## Mn3Bi (Cmcm)
MACE-MPA-0 (machine-learned potential) results
remark: without LO-TO splitting
top optical phonon: 200 cm-1

## La5Ga3 (P63/mcm)
PET-OMAD-S (machine-learned potential) results
remark: without LO-TO splitting
top optical phonon: 137 cm-1

## CrPt5 (Cmmm)
MS-PBEl results
net moment: 0.5 μB/atom

## NbPd3Zn2 (P4/mmm)
LAK results
calculated band gap: 0.0 eV

## VNi8 (I4/mmm)
DFT-LDA results
net moment: 0.1 μB/atom

## CoPt2Pd2 (I4/mmm)
PBEsol+DMFT results
largest lasting moment of a d shell in the paramagnet: 1.505 μB
largest instantaneous moment of a d shell: 1.903 μB
mass enhancement of the quasiparticles: 2.248

## IrCuCdGa (I-4m2)
PET-MAD-S 1.6 (machine-learned potential) results
remark: without LO-TO splitting
top optical phonon: 195 cm-1

## NbW7 (P4/mmm), P = 4 GPa
r2SCAN+SOC results
density of states within about 0.2 eV of the Fermi level: 0.340 states/eV per atom

## Zr2Ag2In3Sn (Fmmm)
GGA-PBEsol results
volume: 20 Å³/atom

## nitrogen (C2221), P = 1.5 GPa
HSE06+BSE results
median energy of the optical transitions: 12.52 eV

## Nb2PtAl3 (P63/mmc)
r²SCAN results
density of states within about 0.4 eV of the Fermi level: 0.391 states/eV per atom

## KLiSeO4 (Imm2), ordered variant in F-43m
GGA-PBEsol results
calculated band gap: 3.9 eV

## sodium trichloride (R-3m), under uniaxial strain of -1% in the [1-100] direction
MS1 results
remark: doubtful: the cells may differ in a second way, such as a distortion that only some of them made, so their differences needn't come from the stated change
hole mass (harmonic mean over directions): 2.560 m_e
energy relative to the unstrained cell: -0.792 meV/atom
uniaxial stress, positive in tension: 0.036 GPa

## Cr2Ru3Sn (P4/mmm)
GGA-PBEsol results
bulk modulus: 187 GPa

## C6Cl2N4S2 (P21/c), at 6 GPa
DD-RSH-CAM results
calculated band gap: 1.9 eV

## In5C3N (P63mc)
r²SCAN results
volume: 17 Å³/atom